Calculated properties

1. germanium (100) surface in the 2×1 reconstruction with one hydrogen atom bonded to each dimer atom, surface Ge atom (bonded to H and 2 Ge, and to C of the adsorbate; 0.1 Å above the adsorbate-free surface's top heavy atom) beside reacted InMe3 (split into C2H6In (on Ge) and CH3 (on Ge)), areal coverage of 0.78 per square nanometer: r2SCAN+rVV10 (remark: other products may be lower) Ge-H bond distance 1.54 Å, r(Ge-Ge) 2.44 Å, surface–adsorbate Ge–C bond length 1.98 Å